Simulation summary

Crystal  Space group  Functional  Remark  Bulk modulus [GPa]  observed
TaNbGe  Pnma  DFT-PBEsol  -  201  -
Ba1 Mg2 S3  No. 71  MACE-MPA-0 (machine-learned potential)  -  53  -
Fe2 Nb4 Ni1 Pt1 Sn4  No. 82  MACE-MPA-0 (machine-learned potential)  -  176  -
Ac1 Cs1 Te2  No. 166  DFT-PBEsol  -  25  -
Al4 Ga6 N12 Sc1 Y1  No. 5  MACE-MPA-0 (machine-learned potential)  -  160  -
Co3 Fe1 Ni2  No. 156  DFT-PBEsol  -  216  -
BaSrCdAs2  Cmc21  DFT-PBEsol  -  42  -
Hf1 Mo1 N4 Ti2  No. 164  PET-OMAD-S (machine-learned potential)  -  274  -
Cu2HfSe3  P21/m  rVV10  -  34  -
Co3 Ir2 Rh1  No. 156  MACE-MPA-0 (machine-learned potential)  -  267  -
Ga1 In9 Pb1 Sn1  No. 25  PET-OMAD-S (machine-learned potential)  doubtful: it relaxed to a cell whose proportions differ from the given one's by over 8%  42  -
Ge1 In1 N2 Ti4  No. 187  DFT-PBEsol  -  166  -
Ba1 Ga2 Pt1  No. 166  SevenNet-l3i5 (machine-learned potential)  -  62  -
B4 La2 Mn3 Ti1  No. 21  MACE-MPA-0 (machine-learned potential)  -  94  -
wurtzite InAs  P63mc  PET-OMat-S+D3(BJ) (machine-learned potential)  -  53  InAs (F-43m): bulk modulus 61 GPa
ordered Mg₀.₅Zn₀.₅Ag  No. 123  WC  -  95  -